{"formula": "gaseous Ta(NtBu)(NEtMe)2", "case": "name: (tert-butylimido)bis(ethylmethylamido)tantalum", "xc": "ωB97X-D3(BJ)", "center-to-ligand d_min(Ta–N) [Å]": 1.773, "longest Ta(center)–N(ligand) distance [Å]": 2.004, "smallest N–Ta–N bond angle [deg]": 114, "largest N–Ta–N bond angle [deg]": 126}